Simulation summary

formula & space group & method & remark & heat of formation [eV per atom] & experimental value \\
\hline
HfZr$_{3}$Ta$_{2}$W$_{2}$Si$_{4}$ & Pm, No. 6 & r²SCAN & - & -0.76 & - \\
HfZr$_{2}$Cr$_{2}$N$_{5}$ & C2/m, No. 12 & r²SCAN & - & -1.43 & - \\
Cd6SSe5 & Cmmm & LDA & doubtful: it includes the strain energy of another functional's geometry & -0.46 & - \\
gamma-H$_{4}$NBr & - & PET-OMat-S+D3(BJ) (machine-learned potential) & - & -0.70 & H4NBr (solid, Pm-3m): formation enthalpy -270 kJ/mol (298 K) \\
In$_{4}$P$_{3}$Sb & R3m, No. 160 & LDA & doubtful: it includes the strain energy of another functional's geometry & -0.14 & - \\
VCoSi & Pnma & TPSS & doubtful: it includes the strain energy of another functional's geometry & -0.63 & - \\
CaZrO$_{3}$ (calcium zirconium oxide) & R$\bar{3}$, No. 148 & HSE06 & - & -3.42 & CaZrO3 (perovskite, Pnma): formation enthalpy -1766.9 kJ/mol (298.15 K) \\
Zn3CdSTe3 & R3m & LDA & doubtful: it includes the strain energy of another functional's geometry & -0.43 & - \\